First-principles data

With DFT (PBEsol), we obtain for MoAg<sub>2</sub> (No. 166) a ⟨ρλ⟩ (orientational average) of 6.919 10⁻¹⁶ Ω m², a basal-plane ρλ of 6.091 10⁻¹⁶ Ω m², a c-axis resistivity scaling figure of merit (ρ<sub>0λ</sub>) of 9.502 10⁻¹⁶ Ω m², a Poisson's ratio (Hill) of 0.404, an isotropic aggregate V<sub>P</sub> of 4.448 km/s and a polycrystalline transverse sound velocity of 1.785 km/s.